Simulation summary

Formula, Symmetry, System, Theory, Remark, Result
MnIr5, -, "(010) film, about 11 Å thick", DFT-PBEsol, -, a-axis lattice constant 3.795 angstrom; lattice parameter b 3.797 angstrom; mean NN distance 2.601 angstrom; thickness t measured between outermost atomic centres 9.236 angstrom
CaPt4Ag, #216, "In on the Ag site, 1 of 8 replaced", DFT-PBEsol, -, ΔE_sub -0.94 eV
NiPt2Ag5, #65, -, DFT (LDA), -, net magnetization 0.00 Bohr magnetons per atom
Zn2SiF8, #12, -, HLE17, -, me* 0.60 m_0
TiPtCu4, F-43m, "Pd substituting for Pt, 12.5% Pd", DFT (r2SCAN), -, a-axis lattice constant 6.722 angstrom; avg. dopant–NN distance (16 neighbors) 2.822 angstrom; atomic volume change ΔΩ/Ω0 0.075 %
(11-20)-oriented NiAs-type CoSb surface, #194, 9.6 Å slab, DFT (LDA), -, density of states within about 0.4 eV of the Fermi energy 1.142 states/eV per atom
Sr2HfCoO6, #139, "C on the O site, 1 of 18 replaced", DFT (r2SCAN), -, density of states within about 0.4 eV of the Fermi energy 0.232 states/eV per atom; spin polarization around the Fermi energy -53.99 %; net magnetic moment of the simulation cell (spin only) 1 μB; largest atomic spin magnetic moment 0.402 μB
Al4P3As, P3m1, -, revTPSS, -, me* 0.33 m_0
TaV2Ni6Zn3, #65, -, PET-OMat-S (machine-learned potential), -, mean atomic volume 12.4 Å^3/atom
ordered Li0.5Na0.5PbBr3, #146, -, DFT (r2SCAN), -, me* 1.10 m_0
Heusler ErPd2In, -, -, WC, -, net magnetization 0.65 Bohr magnetons per atom
Sc4GeS2, #11, "Al on the Ge site, 1 of 4 replaced", r2SCAN+rVV10, -, density of states within about 0.4 eV of the Fermi energy 0.605 states/eV per atom
Ir3Co, #166, -, MACE-MPA-0 (machine-learned potential), -, heat of formation 0.04 eV atom⁻¹
K2NaMnCl6, #87, "neutral Cl self-interstitial, 30-site supercell, all Δμ = 0 relative to the elemental phases", DFT (r2SCAN), -, energy of formation 1.25 eV
γ2-Mn5Al8, #160, "Li on the Al site (next to 7 Al and 5 Mn), 1 of 16 replaced", MACE-MPA-0 (machine-learned potential), -, ΔE_sub 0.84 eV
Pt5Al3, #55, "Au on the Pt site (next to 5 Al and 7 Pt), 1 of 20 replaced", TM, doubtful: it includes the strain energy of another functional's geometry, ΔE_sub 1.08 eV